CHC(C)OH_ads on copper (111)
functional: rev-vdW-DF2
shortest C-Cu distance (adsorbate C, surface Cu): 1.90 Å
r_max(C–C), adsorbate-internal bonds: 1.43 Å
intra-adsorbate C–H bond length: 1.10 Å
intra-adsorbate C–O bond length: 1.36 Å
intra-adsorbate O–H bond length: 0.98 Å